DFT results

KTiHf2O6 (space group C2/m, #12) | GGA-PBE | largest atomic spin magnetic moment: 0.617 μ_B